Relaxed structures from a DFT study of the reaction CH3CH2I* → CH3CHI* + H* on Mo(110) precovered with 5.3 I per nm²

They can include metastable forms and reference structures, such as a clean host or a free molecule. Learned potentials proposed many of the starting structures, and made any amorphous part.

A slab (I6Mo64), relaxed in rev-vdW-DF2 with the first 32 atoms held:
70
Lattice="10.9074 0 0 -3.6358 10.2836 0 0 0 27.5" pbc="T T F"
Mo 0 0 6
Mo 2.727 0 6
Mo 5.454 0 6
Mo 8.181 0 6
Mo -0.909 2.571 6
Mo 1.818 2.571 6
Mo 4.545 2.571 6
Mo 7.272 2.571 6
Mo -1.818 5.142 6
Mo 0.909 5.142 6
Mo 3.636 5.142 6
Mo 6.363 5.142 6
Mo -2.727 7.713 6
Mo 0 7.713 6
Mo 2.727 7.713 6
Mo 5.454 7.713 6
Mo 0.909 1.285 8.226
Mo 3.636 1.285 8.226
Mo 6.363 1.285 8.226
Mo 9.089 1.285 8.226
Mo 0 3.856 8.226
Mo 2.727 3.856 8.226
Mo 5.454 3.856 8.226
Mo 8.181 3.856 8.226
Mo -0.909 6.427 8.226
Mo 1.818 6.427 8.226
Mo 4.545 6.427 8.226
Mo 7.272 6.427 8.226
Mo -1.818 8.998 8.226
Mo 0.909 8.998 8.226
Mo 3.636 8.998 8.226
Mo 6.363 8.998 8.226
Mo 2.725 0.015 10.438
Mo 10.002 2.557 10.438
Mo 6.357 5.127 10.442
Mo 3.638 5.155 10.44
Mo 2.734 7.728 10.443
Mo 5.453 7.7 10.439
Mo 1.822 2.576 10.485
Mo 4.548 2.576 10.479
Mo 7.272 2.573 10.458
Mo 0.908 5.146 10.469
Mo -1.805 5.153 10.461
Mo -2.726 7.71 10.468
Mo -0.012 7.702 10.461
Mo 1.819 10.281 10.458
Mo 4.543 10.279 10.48
Mo 7.267 10.279 10.485
Mo 3.655 1.245 12.597
Mo 9.073 1.329 12.594
Mo 8.207 3.815 12.613
Mo -0.05 3.88 12.589
Mo 5.374 3.924 12.602
Mo 1.852 6.402 12.56
Mo 4.543 6.429 12.61
Mo 7.238 6.453 12.558
Mo 3.719 8.931 12.604
Mo -1.767 8.98 12.585
Mo 0.884 9.039 12.614
Mo 0.91 1.29 12.711
Mo 6.362 1.286 12.718
Mo 2.746 3.828 12.702
Mo -0.911 6.43 12.739
Mo 6.348 9.026 12.71
I 6.719 3.23 14.946
I 0.672 5.358 14.922
I -2.503 7.512 14.917
I 2.372 9.623 14.947
I 10.027 0.49 15.033
I 2.696 2.093 15.031
